Calculated properties

Compound	System	Method	Remark	Ta 4f7/2 binding energy (referenced to the Fermi level, calibrated to one measured line) [eV]	Ta 4f7/2 core-level shift with respect to the substrate line [eV]
pristine Ta(110)	surface Ta atom (bonded to 2 H and 10 Ta, and to Si of the adsorbate; 0.1 Å above the adsorbate-free surface's top heavy atom) beside the adsorbed product of the step SiH3* → SiH2* + H* (earlier: SiH4 dissociates at its bond to H), adsorbate coverage of 0.81 per nm²	RPBE ΔSCF on r²SCAN+rVV10 geometries	its lab check passed, but had no case like this; the product may have lower forms	22.31	0.75